Calculations on LaMo2B2 (I4/mmm) with DFT-PBEsol yield a D_calc of 7.726 g/cm³, an avg. NN distance rNN of 2.463 Å, a lattice parameter a of 3.692 Å, a unit cell dimension c of 11.12 Å and an average nearest-neighbor distance at the 4-coordinate Mo site of 2.346 Å.
Calculations on rock-salt MgSe (Fm-3m) (+3% uniaxial strain along [110]) with DFT-PBEsol yield a V/N of 20.6 Å³/atom.